DFT results

crystal & symmetry & case & functional & remark & result \\
\hline
the reaction Ir(EtCp)(cod)* → Ir(cyclo[CCH2CH2CHCHCH2CH2CH])(EtCp)* + H* on Ir(211) precovered with 1.1 (EtCp) per nm² & - & 1.82 nm² cell, cod: 1,5-cyclooctadiene & RPBE//rev-vdW-DF2 & the layer rearranges into a higher form than its reference, and a lower one may exist; an adsorbate's ring lies on the surface, and has nearly left its metal; the barrier may be far too high, as the path may not begin at the reactant's lowest pose; the search may have missed a lower arrangement of the layer; the reactant is unbound in this method, so this means little & activation barrier relative to the adsorbed reactant 1.10 eV \\
amorphous Ga-Zn oxide (Ga:Zn = 1:1) & - & Ga atom (with a share of the trapped electrons; neighbours O at 1.85, 1.86 and 2.13 Å; nearest metal Ga at 2.41 Å; 2.76 Å from the defect) at interstitial H (charge -1; as a hydroxyl; nearest metals Zn at 2.2 Å, Zn at 2.5 Å, Ga at 2.7 Å, Ga at 2.8 Å and Ga at 3.0 Å) & r²SCAN ΔSCF & not checked against measurements; a learned potential made the glass; metals trap two of the electrons; without the cell's charged background, about 0.2 eV higher per unit of positive charge & Ga 2p BE shift vs. mean Ga BE of the defect-free film -0.70 eV \\
AlN & - & nickel-on-aluminum substitution (Ni_Al), charge -1, 2 unpaired electrons, no free-carrier scattering, 1e20 defects/cm³, averaged over directions & r²SCAN + T-matrix and Boltzmann transport & this method missed its lab check on dopants that give free carriers; the defect's scattering is probably a little low; leaves out scattering by the defect's spin or reorientation & lattice thermal conductivity reduction at 300 K 61 %; added lattice thermal resistivity Δ(1/κL) at 300 K 4.6 m K/kW \\
wurtzite ZnO & P63mc & interstitial N, charge 0, spin 1/2, about Cs symmetry, nucleus: Zn with 4 O at 1.93 to 1.97 Å, 2.69 Å from the atom with the most spin, mean of 2 alike & DD-PBE0 on HSE06 geometries & - & zinc-67 nuclear quadrupole coupling constant (NQCC) 26.1 MHz; Voronoi atomic spin population ρ 0.012 electrons \\
solid BaF2 & Fm-3m & etch reaction BaF2(s) + 2 HCl(g) → BaCl2(g) + 2 HF(g) & r²SCAN+rVV10 & - & overall ΔE per removed atom 3.56 eV \\
Mg3CdTe4 & P-43m & Sn on Mg's site, an ordered alloy & HSE06 & - & no-phonon line energy for electron trapping by the defect in charge state +1 1.47 eV; dFC (electron capture, initial charge state +1) 0.36 eV; average phonon energy ⟨ħω⟩ for electron trapping at a defect of charge +1 19 meV; lower limit of the Huang-Rhys parameter for electron capture at q = +1 18.3; classical energy barrier to non-radiative electron capture by the defect in charge state +1 0.87 eV; photoluminescence peak energy for radiative recombination of a conduction-band electron with the defect in charge state +1 1.11 eV \\
Si & - & beryllium on a lattice site (Be_Si), charge -1, spin 1/2, about Cs symmetry, nucleus: Si with 4 Si at 2.36 to 2.37 Å, 2.36 Å from the atom with the most spin, mean of 2 alike & r²SCAN on HSE06 geometries & probably depends on the cell's size; the isotropic part lacks core polarization & ²⁹Si isotropic hyperfine coupling constant -2.45 MHz; axial component b of the ²⁹Si hyperfine tensor (A∥ = a + 2b) -2.51 MHz \\
cubic Y2O3 & Ia-3 & N on O's site next to N on O's site, charge +1, spin 1/2, about C2 symmetry, nucleus: Y with 4 O at 2.25 Å and 2 N at 2.27 Å, 2.27 Å from the atom with the most spin & DD-PBE0 on HSE06 geometries & - & Voronoi atomic spin population ρ -0.004 electrons \\